Computed values

Crystal & Symmetry & Method & Result \\
\hline
MgIrSi & No. 62 & DFT (r2SCAN) & calculated density 8.81 g/cm3; cohesive energy of the solid 5.26 eV/atom; total DOS at the Fermi energy 0.348 per eV per atom \\
BaSrF$_4$ & No. 14 & DFT (r2SCAN) & calculated density 4.92 g/cm3; cohesive energy of the solid 5.36 eV/atom \\